First-principles data

We ran DD-PBE0 on HSE06 geometries on the Al_Ge defect in rutile GeO2 (charge 0, spin 1/2, about Cs symmetry, nucleus: Ge with 6 O at 1.83 to 2.02 Å, 2.02 Å from the atom with the most spin) and found that its nuclear quadrupole coupling constant C_Q of ⁷³Ge is -21.8 MHz and its N↑ − N↓ in the atom's Voronoi cell is -0.008 electrons.